Calculated properties

Crystal, System, Method, Remark, Result
P in place of Ti at the coincidence-lattice heterointerface of C54 TiSi2(001) and N-terminated TiN(111), "one solute atom per 1.38 nm², matched at 7:19 surface cells, rotated by 4.2°, TiN strained by -3.1% and -3.6%, with a the shortest axis and c the longest", RPBE, "not checked against measurements; an idealized interface, with no sites tried inside the TiN; the solute relaxes over 1 Å off that site", energy change on moving the solute from a substitutional site in bulk TiSi2 to the most stable segregation site -1.65 eV
ruthenium substituted on a Ti site at the CSL interface between C54-type TiSi2(001) and bilayer graphene, "one solute atom per 0.59 nm², matched at 1:4 surface cells, rotated by 0.1°, graphene strained by -2.8% and -3.4%, with a the shortest axis and c the longest", rev-vdW-DF2, "not checked against measurements; an idealized interface, with no sites tried inside the graphene", energy change on moving the solute from a substitutional site in bulk TiSi2 to the most stable segregation site -0.35 eV
Ni substituting for Ti at the (131) twin boundary in C54 TiSi2, "substituting for Ti 3.2 Å from the boundary plane, one solute atom per 0.73 nm², with a the shortest axis and c the longest", DFT-r2SCAN, not checked against measurements, segregation energy relative to a substitutional site in bulk TiSi2 (negative = favorable segregation) 0.18 eV
Ru substituting for Ti at the coincidence interface of C54 TiSi2(001) with Si-terminated 3C-SiC(111), "substituting on the most compressed Ti site, one solute atom per 0.59 nm², matched at 3:7 surface cells, rotated by 10.7°, SiC strained by 1.6% and 1%, with a the shortest axis and c the longest", DFT-r2SCAN, "not checked against measurements; an idealized interface, with no sites tried inside the SiC", segregation energy relative to a substitutional site in bulk TiSi2 (negative = favorable segregation) 0.21 eV